Mn1 Ni2 Si1 (P4/mmm, tetragonal) | LDA | net magnetization: 0.91 μB per atom
B2 Co1 Ni4 Si1 (I4/mcm, tetragonal) | PBE | net magnetization: 0.00 μB per atom
Fe3 Ni5 Pd1 Pt3 (Pm, monoclinic), [100] axis strained uniaxially by +1% | r2SCAN | net magnetization: 1.28 μB per atom
Ru1 Si1 V1 (P31m, trigonal), using the WRuSi cell parameters | LDA | net magnetization: 0.11 μB per atom
Cr3Mn5O12 (R-3) | r2SCAN | net magnetization: 1.45 μB per atom
B1 C1 Co1 (P$\bar{6}$m2, hexagonal) | RPBE | net magnetization: 0.56 μB per atom
WCo2 (P-3m1) | PBE | net magnetization: 0.78 μB per atom
Co3 Cu4 Pt1 (P3m1, trigonal) | PBE | net magnetization: 0.60 μB per atom
Co2 Ir1 Rh1 (Cm, monoclinic), [010] axis strained uniaxially by -2% | optB86b-vdW | net magnetization: 0.49 μB per atom
Bi1 Fe2 La1 O6 (R32, rhombohedral) | PBEsol | net magnetization: 0.60 μB per atom
L10 FeNi (P4/mmm, tetragonal), [110] axis strained uniaxially by -3% | LDA | net magnetization: 1.46 μB per atom [observed: unstrained Fe0.5Ni0.5 (alloy, Fm-3m): saturation moment per atom 1.56 μB (single crystal, 300 K, disordered, volume magnetization)]
Co4 Sb4 Ti5 (R3m, rhombohedral) | PBE | net magnetization: 0.24 μB per atom